Computed values

Compound, Symmetry, System, Method, Remark, DOS near E_F (about ±0.2 eV) [states/eV per atom]
Zr2N, P42/mnm, "(001) surface, 4.9 Å film", r2SCAN+rVV10, -, 0.904
NiCu2, -, "(010)-oriented film, approximately 7 Å thick", GGA-PBEsol, doubtful, 0.813
(001) PtPb4 surface, "Ccce, no. 68", film thickness 13.3 Å, GGA-PBE, doubtful, 0.513
ThPd, Pnma, -, r2SCAN meta-GGA, -, 0.823
(111) L12 Au3Ag surface, -, film thickness 9.4 Å, optB86b-vdW, doubtful, 0.263
(001) MoOSe surface, "P213, no. 198", film thickness 11.1 Å, GGA-PBE, "doubtful: the cells may differ in a second way, such as a distortion that only some of them made, so their differences needn't come from the stated change", 0.385
NaHg, "Cmcm, no. 63", -, GGA-PBE, -, 0.390
SrRu2As2, I4/mmm, "(100) surface, 6.2 Å film", r2SCAN+SOC, -, 0.507